DFT results

1. double perovskite Ba2MoO6Zn (100) surface, terminated by O over 2 Ba, from the bulk band edges: DFT-r2SCAN E_vac − E_CBM 1.49 eV
2. double perovskite La2LiO6Os (010) surface, terminated by O over O, from the bulk band edges: DFT-HSE06 E_vac − E_CBM 3.47 eV
3. monoclinic CaNb2O11P2 (100) surface (space group C2/c), terminated by a half-occupied layer of CaO over O, from the bulk band edges: DFT-HSE06 E_vac − E_CBM 3.20 eV
4. stibnite antimony sulfide (201) surface (space group Pnma), terminated by S over 2 Sb, from the bulk band edges: DFT-HSE06 E_vac − E_CBM 3.94 eV
5. Ba3GeO (space group Pnma), (010) surface, ending in half a plane of Ba over BaGe, from the bulk band edges: r2SCAN+rVV10 E_vac − E_CBM 1.79 eV
6. orthorhombic BaO7Si2Zn2 (001) surface (space group Cmcm), terminated by a half-occupied layer of Zn over 2 O, from the bulk band edges: DFT-r2SCAN E_vac − E_CBM 2.37 eV
7. Sb2S6O21 (space group P-1), (001) surface, ending in O over O and S, from the bulk band edges: DFT-HSE06 E_vac − E_CBM 3.92 eV
8. trigonal CaCd2P2 (0001) surface (space group P-3m1), terminated by Cd over P, from the bulk band edges: DFT-HSE06 E_vac − E_CBM 2.64 eV
9. Ag2BeSnS4 (space group I-4), (100) surface, ending in S over S, from the bulk band edges: DFT-HSE06 E_vac − E_CBM 5.19 eV
10. rhombohedral bismuth scandate (BiScO3) (space group R3c), (10-10) surface plane, terminated by O over O and BiSc, from the bulk band edges: DFT-r2SCAN E_vac − E_CBM 2.40 eV
11. CaMg2Bi2 (space group P-3m1), (0001) surface, ending in half a plane of Ca over Bi, from the bulk band edges: DFT-HSE06 E_vac − E_CBM 1.35 eV
12. monoclinic CdMg5O6 (10-1) surface (space group C2/m), terminated by O over Mg5CdO4, from the bulk band edges: DFT-r2SCAN E_vac − E_CBM 1.27 eV